First-principles data

When cristobalite-type PNO (I2$_1$2$_1$2$_1$, No. 24) (-1.6% uniaxial strain along [100]) is calculated with r2SCAN meta-GGA, the maximum first-shell bond length around phosphorus is 1.595 angstrom and the mean transverse normal strain is 0.057 %.
We ran r2SCAN meta-GGA on orthorhombic Al$_3$P$_2$As (C222, No. 21) (at 1.5 GPa) and found that its maximum first-shell bond length around phosphorus is 2.373 angstrom and its volume change is -1.669 %.
When triclinic Ru$_3$As$_7$P$_5$ (P1, No. 1) (+3% uniaxial strain along [010]) is calculated with r2SCAN meta-GGA, the maximum first-shell bond length around phosphorus is 2.439 angstrom and the mean transverse normal strain is -0.714 %.
When monoclinic molybdenum diphosphide (C2/m, No. 12) (at 9 GPa) is calculated with r2SCAN meta-GGA, the maximum first-shell bond length around phosphorus is 2.729 angstrom and the volume change is -4.387 %.
We ran r2SCAN meta-GGA on monoclinic niobium diphosphide (C2/m, No. 12) (-0.5% biaxial strain in the (001) plane) and found that its maximum first-shell bond length around phosphorus is 2.877 angstrom and its out-of-plane strain normal to (001) is 0.347 %.
We ran r2SCAN meta-GGA on Ga4NP2As (Cm) (-1.2% biaxial strain in the (001) plane) and found that its maximum first-shell bond length around phosphorus is 2.352 angstrom and its out-of-plane strain normal to (001) is 0.931 %.
When monoclinic RuPSe (P2$_1$/c, No. 14) (+2.25% biaxial strain in the (001) plane) is calculated with r2SCAN meta-GGA, the maximum first-shell bond length around phosphorus is 2.445 angstrom and the out-of-plane strain normal to (001) is -0.889 %.
When triclinic AlGaNP (P1, No. 1) (+1.5% uniaxial strain along [100]) is calculated with r2SCAN meta-GGA, the maximum first-shell bond length around phosphorus is 2.358 angstrom and the mean transverse normal strain is -0.348 %.
When B4PAs2Sb (Pmm2) (-0.5% biaxial strain in the (100) plane) is calculated with r2SCAN meta-GGA, the maximum first-shell bond length around phosphorus is 2.025 angstrom and the out-of-plane strain normal to (100) is 0.140 %.
We ran r2SCAN meta-GGA on monoclinic Rb$_2$PdAsP (P2$_1$/m, No. 11) (+2.4% biaxial strain in the (001) plane) and found that its maximum first-shell bond length around phosphorus is 2.404 angstrom and its out-of-plane strain normal to (001) is -2.821 %.
When orthorhombic Al$_4$P$_3$Sb (Amm2, No. 38) (-3.6% uniaxial strain along [100]) is calculated with r2SCAN meta-GGA, the maximum first-shell bond length around phosphorus is 2.451 angstrom and the mean transverse normal strain is 0.848 %.
When AlB2P2As (Imm2) is calculated with HSE06 hybrid DFT, the maximum first-shell bond length around phosphorus is 2.038 angstrom.